RPBE//r2SCAN+rVV10 run on α-cristobalite SiO2(101) with 4.9 single silanols per nm², reaction O-H* + TiCp(NMe2)3 → O-Ti(C5H5)(NMe2)2* + HNMe2 (first ligand exchange), 1.63 nm² cell (remark: not checked against measurements) finished: E_ads before reaction (negative = bound) = 0.21 eV, final-state energy with the by-product desorbed, referenced to the isolated reactants = -0.68 eV, final-state energy with the by-product desorbed, referenced to the isolated reactants (best site found) = -0.63 eV, relative energy of the adsorbed product state before desorption (separated reactants = 0) = 0.66 eV
HSE06 run on monoclinic HfO2, nearest-neighbor Ba_Hf–W_Hf pair, charge -1, spin 1/2, about C1 symmetry, nucleus: O with 1 W at 2.11 Å and 3 Hf at 2.17 to 2.36 Å, 2.11 Å from the atom with the most spin finished: ¹⁷O isotropic hyperfine coupling constant = -0.70 MHz, uniaxial hyperfine constant b of the oxygen-17 nucleus (A∥ = a + 2b) = -7.00 MHz, ¹⁷O quadrupolar coupling constant C_Q = -1.78 MHz, η_Q = 0.26, ∫(ρ↑ − ρ↓) dV over the atom's Voronoi cell = 0.056 electrons, atomic p spin population ρ_p (PAW sphere) = 0.021 electrons
G₀W₀@r2SCAN + r2SCAN relaxation energies run on ferroelectric LiNbO3 (R3c), Rh on Nb's site (remark: less sure for a partly filled d or f shell; the host's gap is unsure; not converged with the cell's size; not checked against measurements) finished: trap level E_t − E_v (-2/-1) = 2.56 eV
r2SCAN+rVV10 on rescaled rev-vdW-DF2 geometries run on Pd_Nb in the outermost atomic layer of Nb(110) (remark: the same calculation in rev-vdW-DF2 missed its lab check on pure metals) finished: Pd_Nb defect formation energy with chemical potentials from solid Pd and solid Nb = -1.06 eV, energy change on moving the impurity to this site from an equivalent site 4.6 Å below the surface = -0.13 eV